DFT results

Q: What does GGA-PBEsol give for Mg₂ZnCdPt₂O₈ (Imm2) (remark: doubtful)?
A: The mean clamped-ion dielectric constant is 5.376 and the long-wavelength index of refraction (isotropic average) is 2.319.

Q: What does GGA-PBEsol give for CsTlGeCl₅Br (Imm2)?
A: The mean clamped-ion dielectric constant is 3.673 and the long-wavelength index of refraction (isotropic average) is 1.916.